Calculations on GeSi$_7$ [Cm, No. 8] with DFT-PBEsol (remark: without LO-TO splitting) yield a highest zone-center phonon frequency of 501 cm⁻¹.

With DFT-PBEsol, we obtain for SnSc$_4$O$_8$ [C2/m, No. 12] (on the lattice of Sc4GeO8) (remark: without LO-TO splitting) a highest zone-center phonon frequency of 733 cm⁻¹.

Calculations on Ag2SnGeBr6 [R3] with PET-MAD-S 1.6+D3(BJ) (machine-learned potential) (remark: without LO-TO splitting) yield a highest zone-center phonon frequency of 197 cm⁻¹.

With rVV10, we obtain for C [R$\bar{3}$m, No. 166] (+2.4% shear strain between [1-100] and [0001]) (remark: doubtful: the k-mesh, or the interpolation on it, may be too coarse; without LO-TO splitting) a highest zone-center phonon frequency of 1564 cm⁻¹. Measurements on unstrained C (diamond, Fd-3m) find a highest zone-centre phonon of 1332 cm⁻¹ (single crystal, Raman).

Calculations on RhNa$_2$ [Fm$\bar{3}$m, No. 225] (at 2 GPa) with DFT-PBEsol (remark: doubtful; without LO-TO splitting) yield a highest zone-center phonon frequency of 188 cm⁻¹.

Calculations on AlAu [P2$_1$3, No. 198] with SevenNet-l3i5 (machine-learned potential) (remark: without LO-TO splitting) yield a highest zone-center phonon frequency of 227 cm⁻¹.

Calculations on ZnMg$_3$SeTe$_3$ [Cm, No. 8] (+1.5% biaxial strain in the (100) plane) with DFT-r2SCAN (remark: without LO-TO splitting) yield a highest zone-center phonon frequency of 284 cm⁻¹.

With DFT-r2SCAN, we obtain for SnAg$_2$BaS$_2$Se$_2$ [C2, No. 5] (-1% biaxial strain in the (001) plane) (remark: without LO-TO splitting) a highest zone-center phonon frequency of 339 cm⁻¹.

Calculations on TlIrZrMg [F$\bar{4}$3m, No. 216] with DFT-PBEsol (remark: without LO-TO splitting) yield a highest zone-center phonon frequency of 281 cm⁻¹.

Calculations on BiIn [P4/nmm, No. 129] with DFT-r2SCAN (remark: doubtful: it relaxed to a cell whose proportions differ from the given one's by over 8%; without LO-TO splitting) yield a highest zone-center phonon frequency of 136 cm⁻¹.

With DFT-r2SCAN, we obtain for RuSrTeO$_6$ [P312, No. 149] (at 10 GPa) (remark: without LO-TO splitting) a highest zone-center phonon frequency of 717 cm⁻¹.

Calculations on Al$_3$NiW$_2$ [R$\bar{3}$m, No. 166] with DFT-r2SCAN (remark: without LO-TO splitting) yield a highest zone-center phonon frequency of 608 cm⁻¹.